First-principles data

## BaCa3Pd2O6 [C2]
DFT-r2SCAN results
orientationally averaged effective hole mass (harmonic average): 1.746 m₀

## HfSSe [C2/m], sheet, 3 layers
HSE06+D3(BJ) results
calculated energy gap: 1.40 eV